Simulation summary

Al2 Mg1 Te4 [#82] by r2SCAN+rVV10 => density 4.33 g/cm³, energy above competing phases -19 meV/atom, cohesive energy 3.45 eV/atom
Ir1 Rh6 Ru1 V1 [#65] by r²SCAN => density 13.01 g/cm³, energy above competing phases -1 meV/atom, cohesive energy 5.85 eV/atom, states at Fermi level 0.78 per eV per atom
Hf1 S11 Te1 Th1 Zr2 [#6] by r2SCAN+rVV10 => density 4.92 g/cm³, cohesive energy 5.26 eV/atom
ZrO2 [Pbcn] by r²SCAN => density 5.48 g/cm³, energy above competing phases 41 meV/atom, cohesive energy 7.49 eV/atom [measured: ZrO2 (baddeleyite, P21/c): density = 5.826 g/cm³; ZrO2 (phase not stated): cohesive energy = 7.573 eV per atom (heats of formation)]